First-principles data

According to r2SCAN, Ca4Zr3O10 (I4/mmm) has a ΔH_f of -3.42 eV/atom.